Calculated properties

amorphous InGaZnO4, Zn atom (neighbours O at 1.85, 1.91, 1.96 and 2.16 Å; nearest metal Zn at 2.75 Å; 2.4 Å from the defect) at an O vacancy (charge +2; the missing O was bonded to 1 In, 1 Ga and 1 Zn; nearest metals In at 2.1 Å, Ga at 2.3 Å, Zn at 2.4 Å, In at 3.0 Å and In at 3.4 Å); r²SCAN (remark: not checked against measurements; a learned potential made the glass; without the cell's charged background, about 0.2 eV higher per unit of positive charge; with the core hole its sign may differ); Zn 1s binding energy shift in the initial-state approximation, relative to the Zn mean in the pristine film 0.33 eV; initial-state chemical shift of the Zn 1s XPS binding energy from the same atom's defect-free value 0.48 eV
amorphous In-Zn-O with In:Zn = 1:3, Zn atom (bonded to 4 O; 3.94 Å from the defect) at an O vacancy (charge +2; the missing O was bonded to 4 In; nearest metals In at 2.2 Å, In at 2.5 Å, In at 2.6 Å, In at 2.6 Å and Zn at 2.9 Å); r²SCAN (remark: not checked against measurements; a learned potential made the glass; without the cell's charged background, about 0.2 eV higher per unit of positive charge; with the core hole its sign may differ); Zn 1s binding energy shift in the initial-state approximation, relative to the Zn mean in the pristine film 0.16 eV; initial-state chemical shift of the Zn 1s XPS binding energy from the same atom's defect-free value 0.15 eV